Calculated properties

Within rev-vdW-DF2//r2SCAN+rVV10, the reaction I(g) → I(surface) on initially clean W(110) after adsorption of 4.7 I atoms per nm² (A = 0.85 nm² per surface cell) (remark: r2SCAN+rVV10 missed its lab check) is found to have an avg. reaction energy, zero to current coverage of -3.60 eV.
Within r2SCAN with semicore states, the 36 Ga atoms in amorphous Ga-Zn-O with Ga:Zn = 1:1 (defect-free, melt-quenched sample 5) (remark: such values missed their lab check; a learned potential made the glass) is found to have an average absolute nuclear quadrupole coupling constant C_Q of ⁷¹Ga across all sites of 17.5 MHz, an average magnitude of C_Q(⁷¹Ga) for the 32 Ga atoms bonded to 4 O of 17.5 MHz and an average magnitude of C_Q(⁷¹Ga) for the 4 Ga atoms bonded to 5 O of 16.8 MHz.
Within RPBE//rev-vdW-DF2, the elementary step MoCl5* → MoCl4* + Cl* on the Si termination of Mo3Si(110) at 17.7 nm⁻² Mo precoverage (lateral cell area: 1.35 nm²) (remark: a reactant or product has no intact minimum; the clean surface's value is doubtful; further bonds break past the saddle) is found to have a ΔE_TS relative to the clean surface (gas-phase reference for both) of -4.18 eV.
The reaction Mg* + 2 F* + 2 NH3(g) → Mg vacancy + Mg(NH2)2(g) + 2 HF(g) at a top Mg atom (originally bonded to 5 F) on MgF2(110) (1.58 nm² cell) was studied in HSE06-D3(BJ)//r2SCAN+rVV10 (remark: r2SCAN+rVV10 missed its lab check on which materials etch), where its overall reaction energy per atom removed equals 8.51 eV.
The reaction HBr(g) → HBr(surface, split or whole) on initially bare α-quartz SiO2(0001), closed by siloxane bridges, after adsorbing 3.5 HBr per nm² (1.44 nm² cell) was studied in rev-vdW-DF2//r2SCAN+rVV10 (remark: not checked against measurements; a rebuilt layer, which a real surface needn't reach), where its mean ΔE_rxn from 2.8 nm⁻² up to this coverage equals -0.83 eV.
Within PBEsol on r2SCAN geometries, a beryllium atom occupying a ruthenium lattice site (Be_Ru) in Ru1 Si1 (space group Pm-3m) (chemical potentials bounded by the elemental phases or spontaneous vacancy formation, competing compounds not considered) (remark: not checked against measurements) is found to have a defect formation energy of dissolved Be, Ru-rich chemical potentials, bulk Be reference of 2.25 eV and a defect formation energy of dissolved Be, Si-rich chemical potentials, bulk Be reference of 1.33 eV.
Within ωB97M-V with measured sublimation enthalpies and rev-vdW-DF2's formation energy of the solid, the reaction 2 Al(C2H5)3(g) + 1/3 Ru3(CO)12(g) → RuAl2(s) + 6 C2H4(g) + 4 CO(g) + 3 H2(g) (remark: this method missed its lab check) is found to have a ΔH_r at 298 K of 4.44 eV.
Within PBEsol ΔSCF on r2SCAN+rVV10 geometries, a C atom (bonded to 2 H and C, and to 2 Ru of the surface) of intact adsorbed C2H2 on Ru(0001)-(1×1)-H with H in all fcc hollows (0.99 nm⁻² coverage) (remark: at best metastable, as a reacted form is lower; a bond of the surface opens) is found to have a C 1s core-level binding energy (CLBE, Fermi-level reference, aligned to one measured peak) of 284.06 eV.
The ligand transfer Cl* + HI → I* + HCl, which hands I to a top Hf atom (originally bonded to 4 O and 3 Cl) on HfO2(-111) (monoclinic, chlorinated surface, 9.2 Cl/nm²) (A = 1.31 nm² per surface cell) was studied in ωB97M-V//r2SCAN+rVV10 (remark: not checked against measurements; includes the strain of a crowded layer), where its adsorption energy E_ads prior to reaction, with negative values for exothermic adsorption equals -0.27 eV and its reaction energy ΔE = E(separated products) − E(separated reactants), lowest-energy surface structure found equals 0.26 eV.
Within r2SCAN+rVV10 with HSE06 band edges, a nitrogen atom occupying a tellurium lattice site (N_Te) in rhombohedral Bi2Te3 (space group R-3m) (Wyckoff site 6c, coordinated by 3 Bi and 2 Te at an average distance of 3.36 Å, chemical potentials set to those of the pure elements) (remark: not checked against measurements) is found to have an energy of defect formation with the Fermi level at the gap centre of 2.66 eV and a preferred defect charge q with the electron chemical potential at mid-gap of -1 e.
PH3 on 1 ML F-capped Si(111) (one F atop each top Si) (non-dissociative adsorption, θ = 0.87 nm⁻²) was studied in RPBE-D3//r2SCAN+rVV10 (remark: not checked against measurements; an idealized termination), where its binding energy to the surface (negative if bound) equals -0.04 eV.
Hf on Mg's site in MgO (space group Fm-3m) (charge +1, spin 1/2, about D4h symmetry, nucleus: Hf with 6 O at 2.08 to 2.17 Å, part of the defect and with the most spin) was studied in r2SCAN on HSE06 geometries (remark: hardly checked against measurements for such a metal; the orbital term is left out, and may be large; the isotropic part lacks core polarization), where its Hf-177 isotropic HFCC equals -95.9 MHz and its axial part (A∥ − A_iso)/2 of the ¹⁷⁷Hf hyperfine tensor equals -15.2 MHz.
Within r2SCAN with half a core hole, an O atom (neighbours Zn at 1.92 Å (which has 4 O), In at 2.05 Å (5 O), In at 2.12 Å (5 O); 2.5 Å from the defect) at an O vacancy (charge +2; the missing O was bonded to 3 In and 1 Zn; nearest metals In at 2.3 Å, In at 2.5 Å, In at 2.6 Å, In at 2.8 Å and Zn at 2.9 Å) in amorphous In-Zn-O with In:Zn = 2:1 (convolved with a 1 eV broadening function, energies calibrated on the observed peak of ZnO) (remark: such values missed their lab check; a learned potential made the glass; includes a lasting rearrangement of the glass) is found to have a 5th peak energy in O K-XANES (of 5 peaks) of 545.4 eV.
Within r2SCAN on r2SCAN+rVV10 geometries, a surface Cu atom (bonded to O; 1.1 Å below the adsorbate-free surface's top heavy atom; one of 4 alike) beside reacted 1,3-dimethylimidazol-2-ylidene (turned into C5H8N2O (with O from the slab, with no bond to the surface)) on bare Cu2O(111) (coverage 0.81 per nm²) (remark: another termination may be more stable; the surface is metastable, as it has a lower form; includes a rearrangement of the slab; other products may be lower) is found to have a Bader charge on Cu in the ground state of 0.26 e, a Bader charge of Cu with the core hole (hole charge included) of 0.77 e and a range (max − min) of Cu 2p3/2 shifts over like atoms in the initial-state approximation of 0.27 eV.
Within RPBE, Mg_Ni at the Σ3 (111)[1-10] STGB in CsCl-type NiAl (one solute per 0.57 nm² of boundary area) (remark: not checked against measurements; the fracture surfaces are metastable) is found to have a solute-induced change in the work of separation per solute atom in the Rice-Wang model, solute staying where cleavage leaves it (negative = embrittling) of -0.89 eV.
Within r2SCAN on r2SCAN+rVV10 geometries, a C atom (in a molecule with no bond to the surface; bonded to 3 C) of intact adsorbed benzaldehyde on hydroxylated α-Al2O3(0001) (15.3 bridging OH/nm²) (0.73 nm⁻² coverage) is found to have a Bader charge on C in the ground state of 0.07 e.
Within TASK, oxygen vacancy near the a-HfO2/a-SiO2 interface (a-HfO2 side of interface 1, d = 0.3 Å) (remark: one site in one model; the glass itself may hold the carrier; the same calculation in HSE06 missed its lab check) is found to have a (0/-1) charge transition level above the VBM of amorphous HfO2 of 4.37 eV and a (-1/-2) charge transition level above the VBM of amorphous HfO2 of 4.62 eV.
monoclinic (P21/c) Hf0.5Zr0.5O2 with Ca on 6.25% of the cation sites and Ta on 12.5% of the cation sites (stress-free, one quasi-random Hf13Zr13Ta4Ca2O64 cell) was studied in LDA, where its direction-averaged clamped-strain static permittivity equals 19.0, its smallest principal value of ε_r^S (static) equals 15.4, its median principal value of the static relative permittivity tensor, constant strain equals 19.8 and its largest principal static relative permittivity ε^S equals 21.8.
The mean spectrum of 8 random O atoms in amorphous In-Zn-O with In:Zn = 1:5 (quenched structure 3, no defects, broadening of 1 eV, energy axis shifted so the ZnO peak matches experiment) was studied in LAK with a full core hole on r2SCAN geometries (remark: not checked against measurements; a learned potential made the glass), where its oxygen K-edge photoabsorption cross section at peak 1 of 2 equals 0.86 Mb and its σ_abs at O K-edge peak 2 of 2 equals 0.82 Mb.
Within optB88-vdW//rev-vdW-DF2, CH3C(CH3)NCCHN/CoSi2(110) with mixed Co/Si termination (remark: the same calculation in rev-vdW-DF2 missed its lab check) is found to have an E_form (ref. CH4(g), NH3(g), H2(g)) of 4.77 eV.
The hydrogen-nitrogen pair (H_i–N_C) in C (space group Fd-3m) (spin state with total moment 1 μB for defect charge +1 and 0 μB for defect charge 0) was studied in HSE06, where its offset ΔQ of the potential energy curve minima for charge states +1 and 0 equals 0.61 amu^½ Å and its maximum atomic displacement between charge states +1 and 0 equals 0.13 Å.
Within LAK ΔSCF on r2SCAN geometries, a Ti atom (bonded to 5 N at 2.02 to 2.21 Å; 2.2 Å from the defect's centre; in the electrode's outer plane) at an O vacancy (2.2 Å into the amorphous Al2O3 from the electrode's outer plane) in a stack of amorphous Al2O3 film with TiN(001) top and bottom electrodes (remark: atoms' shifts narrowly missed their lab check; one small model of the interface; the stack has a lower, rebuilt form) is found to have a Ti 2p core-level shift relative to the same atom in the defect-free structure of -0.04 eV.
a shorted capacitor of wurtzite Al0.67Sc0.33N (0001) between Ti-ended TiN(111) electrodes (8 cation planes thick, ordered alloy with zigzag chains of the rarer cation, rock-salt TiN strained to fit the film, abrupt single-domain model, with 1/3 N removed and 1/3 O added for each outermost cation at its top interface, polarized away from the top interface) was studied in r2SCAN+rVV10 (remark: not checked against measurements; the electrode is strained by up to 5.6%; includes any change in the interface's reconstruction), where its change in total energy upon N replacement at the stoichiometric interface, relative to N2 and O2 at 0 K, uncorrected equals -2.01 eV per N replaced.
Within r²SCAN, iridium diffusion via vacancies in C1 Hf1 (space group Fm-3m) (Hf-site species + V_Hf pair, chemical-potential range cut off by elemental precipitation or spontaneous vacancies, stability against other compounds not imposed) (remark: this method missed its lab check; diffusion in real samples may be far faster) is found to have an activation energy of diffusion with equilibrium vacancies, Hf-rich of 12.53 eV and an activation energy of diffusion with equilibrium vacancies, C-rich of 11.09 eV.
Within r2SCAN+rVV10, a chromium atom occupying a lead lattice site (Cr_Pb) in galena (PbS) (space group Fm-3m) is found to have a shortest Cr–S bond length, q = +1 of 2.49 Å, a Δr(Cr) from the lattice site, q = +1 of 0.01 Å, a shortest Cr–S bond length, q = 0 of 2.54 Å and a Δr(Cr) from the lattice site, q = 0 of 0.00 Å.
gaseous YO (name: yttrium monoxide) was studied in binary-encounter-Bethe (BEB) theory on G0W0 levels//ωB97X-D3(BJ) (remark: not checked against measurements), where its total electron-impact ionization cross section Q_ion(8 eV) equals 0.727 Å², its total electron-impact ionization cross section Q_ion(10 eV) equals 1.48 Å², its total electron-impact ionization cross section Q_ion(12 eV) equals 2.58 Å², its total electron-impact ionization cross section Q_ion(15 eV) equals 3.92 Å², its total electron-impact ionization cross section Q_ion(20 eV) equals 5.37 Å² and its total electron-impact ionization cross section Q_ion(30 eV) equals 6.78 Å².
Within LAK on r2SCAN geometries, an H atom (of a hydroxyl; nearest O at 1.025 and 1.43 Å; its O has In at 2.04 Å (which has 6 O), In at 2.10 Å (6 O)) at interstitial H (charge -1; as a hydroxyl; nearest metals Zn at 2.5 Å, In at 2.5 Å, In at 2.7 Å, In at 2.8 Å and In at 3.0 Å) in amorphous In-Ga-Zn oxide (In:Ga:Zn = 4:1:1) (remark: such values missed their lab check, which had only other elements; a learned potential made the glass; metals trap two of the electrons, and in HSE06 such forms are almost never as stable as charge +1; includes a lasting rearrangement of the glass) is found to have a ²H quadrupole coupling C_Q (eQV_zz/h) of 0.134 MHz and a η (EFG) of 0.09.
Within HISS, an osmium atom occupying a tin lattice site (Os_Sn) in tetragonal rutile SnO2 (spin state with total moment 3 μB for defect charge +1 and 2 μB for defect charge 0) (remark: this method missed its lab check) is found to have a (+1/0) thermodynamic transition level above the valence band edge of 2.63 eV and a (+1/0) thermodynamic transition level below the conduction band edge of 1.42 eV.
Within r2SCAN+rVV10 on rescaled r2SCAN geometries, Br at a vacancy trap on the Si sublattice of Ni3 Si1 (space group Pm-3m) (remark: not checked against measurements; the small cell strains the interstitial, raising its energy) is found to have a log10 of the vacancy concentration per host atom required to trap 50% of the Br at 100 °C of -92.3, a log10 of the vacancy concentration per host atom required to trap 50% of the Br at 400 °C of -50.8 and a log10 of the vacancy concentration per host atom required to trap 50% of the Br at 800 °C of -31.6.
the aqueous cleavage of the Ti-O bond of Ti(OH)3-OTi(OH)3 (a cluster model of TiO2) by H3PO4 (1 further explicit water, etchant at 1 mol/L, a path on which the metal first binds the new group) was studied in ωB97M-V/C-PCM//B3LYP-D4 (remark: this method missed its lab check; the change with temperature is unreliable; rough, as its top isn't a saddle; B3LYP-D4 and ωB97M-V disagree, so the saddle may be misplaced; the metal has fewer neighbors than in many solids, so may react far more easily than its film; the metal may hold too few waters; ωB97M-V's barriers on metals are below measured ones; forms with a further bridge, which can be much lower, were left out), where its log10 of the pseudo-first-order Eyring rate constant per bond in s⁻¹ at 80 °C and 1 mol/L etchant equals 4.3 and its log10 of the pseudo-first-order Eyring rate constant per bond in s⁻¹ at 160 °C and 1 mol/L etchant equals 5.9.
An osmium atom occupying a titanium lattice site (Os_Ti) in tetragonal SrTiO3 (charge -1, spin 1/2, about C4h symmetry, nucleus: Ti with 6 O at 1.90 to 1.99 Å, 3.89 Å from the atom with the most spin, mean of 4 alike) was studied in DD-PBE0 on HSE06 geometries (remark: hardly checked against measurements for such a metal; some of the distortion may be the host's own), where its ⁴⁷Ti isotropic hyperfine coupling constant equals 0.99 MHz and its ⁴⁷Ti anisotropic hyperfine coupling b (A∥ = a + 2b) equals 0.42 MHz.
a V_Ga–H complex near the a-HfO2/a-InGaZnO4 interface (a-InGaZnO4 side of interface 1, d = 1.0 Å) was studied in r²SCAN (remark: one site in one model; one charge is only metastable; the glass itself may hold the carrier; includes a wider rearrangement of the stack; the same calculation in HSE06 missed its lab check), where its (0/-1) charge transition level above the VBM of amorphous InGaZnO4 equals 2.01 eV.